[PBEsol] fluorite-type Al₂Cu, neutral Al monovacancy (V_Al), simulation box of 48 atoms (remark: doubtful): DOS near EF (about ±0.4 eV) = 0.337 states/eV per atom